Calculated properties

At the DFT-r2SCAN level, HfZr2N4 (I-42d) shows a density of 8.99 g/cm³, an energy above competing phases of 72 meV/atom and a cohesive energy of 7.03 eV/atom. According to DFT-r2SCAN, RbCuO2 (Cmcm) has a density of 3.87 g/cm³, an energy above competing phases of -78 meV/atom and a cohesive energy of 3.72 eV/atom. As measured, In2Te3 (F-43m) has a density of 5.8 g/cm³ and a cohesive energy of 2.72 eV per atom (heats of formation). At the r2SCAN+rVV10 level, indium sesquitelluride (Imm2) shows a density of 5.65 g/cm³, an energy above competing phases of 9 meV/atom and a cohesive energy of 2.97 eV/atom. At the DFT-r2SCAN level, ZnBe3Se4 (I-42m) shows a density of 4.59 g/cm³, an energy above competing phases of 15 meV/atom and a cohesive energy of 3.77 eV/atom. According to DFT-r2SCAN, RbLiCdO2 (C2/m) has a density of 5.01 g/cm³, an energy above competing phases of 3 meV/atom and a cohesive energy of 3.29 eV/atom. In experiments on SnTaS2 (P63/mmc), the density is 7.31 g/cm³ (density from cell, neutron powder diffraction). According to r2SCAN+rVV10, SnTaS2 (P63/mmc) has a density of 7.29 g/cm³, an energy above competing phases of -19 meV/atom, a cohesive energy of 5.46 eV/atom and a states at Fermi level of 0.24 per eV per atom. At the DFT-r2SCAN level, Dy4NiHg (F-43m) shows a density of 10.17 g/cm³, an energy above competing phases of 3 meV/atom and a states at Fermi level of 0.72 per eV per atom. Experiment gives InAs (F-43m) a density of 5.66 g/cm³ (given as specific gravity) and a cohesive energy of 130 kcal/mol, or 2.82 eV per atom. At the r2SCAN+rVV10 level, ZB indium monoarsenide shows a density of 5.60 g/cm³, an energy above competing phases of -274 meV/atom and a cohesive energy of 3.21 eV/atom. At the DFT-PBEsol level, Sr2Nb5O9 (P4/mmm) shows a density of 6.37 g/cm³, an energy above competing phases of 41 meV/atom and a states at Fermi level of 0.17 per eV per atom. According to r2SCAN+U+rVV10, Cu2MoO4 (Fddd) has a density of 4.28 g/cm³ and an energy above competing phases of 124 meV/atom. According to DFT-r2SCAN, ZnTeO4 (F-43m) has a density of 2.73 g/cm³, an energy above competing phases of 293 meV/atom and a cohesive energy of 3.48 eV/atom. At the OFR2 level, HfZr2C3 (P-3m1) shows a density of 8.59 g/cm³ and a states at Fermi level of 0.14 per eV per atom.